Within r2SCAN on r2SCAN+rVV10 geometries, an unsupported MgO(210) film (NaCl structure, Fm-3m, 16 cation layers) (nothing adsorbed on either face) (remark: not checked against measurements) is found to have a surface energy per unit area (mean of both faces) of 1.87 J m⁻², an energy relative to the bulk rock salt (Fm-3m) phase of 285.3 meV per cation and an absolute difference in E<sub>vac</sub> between the top and bottom surfaces of 0.00 eV.
A Ga atom (bonded to 4 O; 3.38 Å from the defect) at interstitial H (charge -1; as a hydroxyl; nearest metals Ga at 2.4 Å, Zn at 2.5 Å, Zn at 2.6 Å, In at 2.7 Å and In at 2.8 Å) in InGaZnO<sub>4</sub> (amorphous, quench rate = 3 K/ps) was studied in LAK on r2SCAN geometries (remark: such values missed their lab check; a learned potential made the glass; metals trap two of the electrons, and in HSE06 such forms are almost never as stable as charge +1; includes a lasting rearrangement of the glass; the sign means little, as η is near 1), where its ⁷¹Ga C_Q equals -19.1 MHz.
Within r2SCAN-D4//ωB97X-D3(BJ), the gas-phase dissociative ionization e⁻ + ZnCl(OtBu) → ZnCl⁺ + OtBu + 2 e⁻ (remark: not checked against measurements) is found to have a reaction threshold energy from thermochemistry at 0 K of 12.61 eV.
Within r2SCAN ΔSCF on r2SCAN+rVV10 geometries, an N atom (in C6H15InN; bonded to 3 C, and to Cu of the surface) of reacted (3-dimethylaminopropyl)dimethylindium (split into C6H15InN (on Cu) and CH3 (on Cu)) on pristine copper (111) substrate (coverage 1.14 × 10¹⁴ cm⁻²) (remark: not checked against measurements; other products may be lower) is found to have a core-level N 1s binding-energy shift (relative to N bonded to 3 C and In in gaseous InMe2(dmp), after adding the adsorbate-free surface's work function) of -0.81 eV, an initial-state part of the N 1s shift (relative to N bonded to 3 C and In in gaseous InMe2(dmp), after adding the adsorbate-free surface's work function) of 1.21 eV and a final-state (screening) part of the N 1s shift (relative to N bonded to 3 C and In in gaseous InMe2(dmp), after adding the adsorbate-free surface's work function) of -2.02 eV.
Within HISS, H interstitial near the amorphous HfO<sub>2</sub>/amorphous In<sub>2</sub>O<sub>3</sub> interface (z = 0.9 Å into a-HfO<sub>2</sub> (z = 0 at interface 2), nearest bonded atoms 1 O at q = +1 and 2 In at q = -1, ε<sub>F</sub> = ε<sub>VBM</sub> of a-In<sub>2</sub>O<sub>3</sub>, μ set by molecular H<sub>2</sub>) (remark: one site in one model; not checked against measurements) is found to have a formation energy, charge state -1 of 4.92 eV.
an overlayer of CHC on Si-terminated Mo<sub>5</sub>Si<sub>3</sub>(110) (1.01 nm² surface supercell) was studied in RPBE//rev-vdW-DF2 (remark: not checked against measurements), where its adlayer formation energy per adsorbate at 1.0/nm², with gaseous CH<sub>4</sub> and H<sub>2</sub> as reference states equals 3.44 eV, its adlayer formation energy per adsorbate at 3.0/nm², with gaseous CH<sub>4</sub> and H<sub>2</sub> as reference states equals 3.59 eV and its adlayer formation energy per adsorbate at 4.0/nm², with gaseous CH<sub>4</sub> and H<sub>2</sub> as reference states equals 3.70 eV.
Within r2SCAN molecular dynamics, the recoil ejection of Se from the surface of monolayer of WSe2 (kick along the outward normal to the Se atom, which has 3 Se-W bonds to the surface and is outermost, 1.51 nm² cell at 0 K, one trajectory after a recoil of 6.259 eV) is found to have a local moment μ_Se (within atomic spheres, t = 14.93 fs) of 0.00 μB, a local moment μ_Se (within atomic spheres, t = 32.44 fs) of 0.00 μB, a local moment μ_Se (within atomic spheres, t = 52.03 fs) of 0.00 μB, a local moment μ_Se (within atomic spheres, t = 86.06 fs) of 0.97 μB, a local moment μ_Se (within atomic spheres, t = 128.06 fs) of 1.05 μB and a local moment μ_Se (within atomic spheres, t = 176.06 fs) of 1.09 μB.
Within HSE, substitutional Sn on the Mo site in freestanding 2H-MoSe<sub>2</sub> monolayer (remark: such sites, shapes and spins missed their lab check) is found to have a Sn Bader charge, charge state -1 of 1.38 e, a total spin magnetisation (q = -2) of 0.0 μB, a separation between the Sn atom and its closest neighbour, Se, for q = -2 of 2.64 Å and a Sn Bader charge, charge state -2 of 1.41 e.
An Ir interstitial in β-Si<sub>3</sub>N<sub>4</sub> (N↑ − N↓ equivalent to 1 μB at q = -2 and 0 μB at q = -3, higher-lying local minimum at q = -3) was studied in DD-r2SCAN (remark: one charge is never the lowest (negative U); such barriers missed their lab check, and real ones can be far lower), where its classical barrier to electron trapping by the defect in charge state -2, from configuration-coordinate curves equals 0.34 eV and its nonradiative electron capture barrier in the Marcus approximation, charge state -2 before capture equals 0.44 eV.
Within binary-encounter-Bethe (BEB) theory on Hartree-Fock orbitals with an ωB97M-V threshold, gaseous GeH3(SH) (name: (sulfanyl)germane) (remark: not checked against measurements) is found to have a total electron ionization (EI) cross-section maximum of 8.65 Å² and an electron energy at which the ionization cross section peaks of 60 eV.
Within LDA, wurtzite AlN with Lu on 4.17% of the cation sites (stress-free, one quasi-random Al46Lu2N48 cell, single domain) (remark: the same calculation in r2SCAN+rVV10 missed its lab check) is found to have a d33 of 6.9 pm/V, a d31 of -2.9 pm/V, a d15 of -3.3 pm/V and a piezoelectric strain coefficient d33,f of a laterally clamped film, along c of 4.97 pm/V.
N on the O site neighboring a H interstitial in monoclinic ZrO<sub>2</sub> (P2<sub>1</sub>/c) (charge +2, on the O site with 3 Zr at 2.05 to 2.16 Å, atom: N with 1 H at 1.02 Å, 1 O at 1.48 Å and 2 Zr at 2.18 to 2.30 Å, part of the defect) was studied in HSE06 ΔSCF on r2SCAN geometries (remark: such values missed their lab check), where its N 1s XPS chemical shift vs. N on the O site (q = -1) equals 4.58 eV.